DFT results

crystal	symmetry	functional	remark	result	experimental value
Ag3RuCl6	Pna21	r2SCAN+rVV10	-	ΔE_f -0.7 eV/atom	-
Sn2SiO4	P2	r2SCAN+rVV10	-	ΔE_f -2.0 eV/atom	-
BaSe3	P-421m, tetragonal	r2SCAN	-	mass per unit volume 5.36 g/cm³; decomposition energy (negative if stable) -20 meV/atom; atomisation energy per atom 3.65 eV/atom	density = 5.52 g/cm³ (BaS3 type, X-ray powder diffraction)
Mn22GaB6	Fm-3m, cubic	r2SCAN	-	cell volume per atom 11 Å³ per atom	-
LaGaTe3	P4/mmm, tetragonal	r2SCAN+rVV10	-	calculated VBM–CBM gap 0.0 eV	-
MgNiH4	I4/mcm, tetragonal	r2SCAN	the crystal is unstable	average energy required to remove all H2 -0.09 eV per molecule	-
Hf3WN6	R3, rhombohedral	r2SCAN	-	net spin moment 0.0 μB per atom	-
In4As2S3	Cmc21, orthorhombic	r2SCAN+rVV10	-	cell volume per atom 28 Å³ per atom	-
K2Fe2TiO6	C2221, orthorhombic	HSE06	-	calculated E_g^dir 4.55 eV	-
Au2ScRuO6	P2/m	r2SCAN	-	ΔE_f -1.3 eV/atom	-
Ba3Fe6O6(AsO3)2(AsO4)2	P-1, triclinic	r2SCAN+U	-	mass per unit volume 4.58 g/cm³; decomposition energy (negative if stable) 111 meV/atom	-
WO3	P-421c, tetragonal	r2SCAN+rVV10	-	ΔE_f -2.3 eV/atom	WO3 (P21/c): formation enthalpy = -201.45 kcal/mol, or -2.1839 eV/atom (298 K, yellow form)